Simulation summary

- Ba₈MgSr₂ (No. 12): r²SCAN electrons per atom (filled shells, Ba 5p) 6.0, band centre from the Fermi level (filled shells, Ba 5p) -14.72 eV
- GaGe₂Ni₇ (No. 139): r²SCAN mean Bader basin volume (Ni) 12.0 Å³, mean Bader basin volume (Ga) 11.4 Å³, mean Bader basin volume (Ge) 13.6 Å³